Simulation summary

r2SCAN+rVV10 gives orthorhombic VMnIrNi (Pmmm) (in the VMnIrRh lattice) (remark: doubtful) a density of states within about 0.2 eV of the Fermi level of 0.754 states/eV per atom, a mean Fermi velocity of 3.117 10⁵ m/s, a spin polarisation near the Fermi level of -60.77 %, a largest spin moment on one atom of 3.609 μB and an orbital moment of the most magnetic element of 0.014 μB.
HSE gives tetragonal HfAu₄ (I4/m) a density of states within about 0.2 eV of the Fermi level of 0.175 states/eV per atom.
GGA-PBEsol gives cubic TiAgCuAl (F-43m) (in the ScAgCuAl lattice) a density of states within about 0.2 eV of the Fermi level of 0.526 states/eV per atom, a mean Fermi velocity of 4.146 10⁵ m/s, a shear modulus (Hill average) of 30.64 GPa, a Young's modulus (Hill average) of 83.01 GPa, an elastic constant C11 of 107.7 GPa and an elastic constant C12 of 88.75 GPa.
TPSS gives monoclinic SnSbSe₂ (P2₁/m) ((001) plane strained biaxially by -1.5%) a density of states within about 0.2 eV of the Fermi level of 0.185 states/eV per atom.